Calculated properties

Formula, Case, Method, Remark, log10 of the W(110)/SiO2 uptake rate ratio at 150 °C, log10 of the W(110)/SiO2 uptake rate ratio at 250 °C, log10 of the W(110)/SiO2 uptake rate ratio at 350 °C
bare W(110) versus amorphous SiO2 with 4.1 OH per nm², "initial uptake of tetrakis(ethylmethylamido)hafnium after the inhibitor acetylacetone (enol) (100 Pa; a layer with a one-molecule gap in each cell wherever it stays), precursor at 10 Pa", transition-state theory on r2SCAN+rVV10 (no better than guessing on published processes), "this method missed its lab check on sticking probabilities; first steps on ideal surfaces, not a film's selectivity; one patch of a glass that a learned potential made; the slab has a lower form; this approach missed its lab check on selectivity; uptake on SiO2 may be too high; uptake on W(110) is rough", -4.2, -5.5, -6.4